Ni5Ge3 (C2/c, monoclinic), ε_biax = -3% in the (100) plane
functional: DFT (PBEsol)
density of states within about 0.4 eV of the Fermi level: 0.515 states/eV per atom
energy relative to the unstrained cell: 20.67 meV/atom
mean in-plane stress, positive in tension: -9.255 GPa

PdPtCo2 (P4mm, tetragonal)
functional: DFT (PBE)
density of states within about 0.4 eV of the Fermi level: 1.215 states/eV per atom
spin polarisation near the Fermi level: -67.94 %
largest spin moment on one atom: 1.962 μB

MoW2TaSe8 (Pmm2, orthorhombic), ε_biax = +1% in the (010) plane
functional: rev-vdW-DF2
remark: doubtful
density of states within about 0.4 eV of the Fermi level: 0.254 states/eV per atom

Mn2NiS4 (Fd-3m, cubic)
functional: DFT-LDA
density of states within about 0.4 eV of the Fermi level: 0.613 states/eV per atom
spin polarisation near the Fermi level: -19.44 %
largest spin moment on one atom: 2.407 μB

Nb2CN (Pm, monoclinic)
functional: r2SCAN meta-GGA
density of states within about 0.4 eV of the Fermi level: 0.342 states/eV per atom

MnPt (P4/mmm)
functional: rSCAN
remark: doubtful: the run may have ended in a false, metastable or unconverged electronic or spin state
density of states within about 0.4 eV of the Fermi level: 0.365 states/eV per atom
largest spin moment on one atom: 3.776 μB
expt.: ordered moment = 4.3 μB (for Mn, neutron diffraction)

W3VGe2Si6 (Cm, monoclinic)
functional: DFT (PBEsol)
density of states within about 0.4 eV of the Fermi level: 0.262 states/eV per atom

Ni3PtSi4 (Pm, monoclinic), ε_biax = -0.8% in the (001) plane
functional: TPSS
density of states within about 0.4 eV of the Fermi level: 0.277 states/eV per atom

Al8AgCuNi2Pt4 (Imm2, orthorhombic), ε_biax = +3% in the (001) plane
functional: r2SCAN meta-GGA
density of states within about 0.4 eV of the Fermi level: 0.285 states/eV per atom

Sn3V10Si3 (P-62m, hexagonal), ε_biax = -2.4% in the (10-10) plane
functional: r2SCAN meta-GGA
density of states within about 0.4 eV of the Fermi level: 0.734 states/eV per atom
mean in-plane stress, positive in tension: -7.033 GPa

HgMgTe10 (C2/m, monoclinic)
functional: PBE+D3
density of states within about 0.4 eV of the Fermi level: 0.332 states/eV per atom

GeGa4Te7 (P-3m1, trigonal)
functional: PBE+D3
density of states within about 0.4 eV of the Fermi level: 0.435 states/eV per atom